Calculated properties

DFT-PBEsol gives Y2Co3Ru3Ni4 (space group P6/mmm) ((1+1) SL) a net magnetic moment of 0.40 μB per atom.
vdW-DF2 predicts that Fe3CoPd2 (space group P2/m) has a net magnetic moment of 1.73 μB per atom.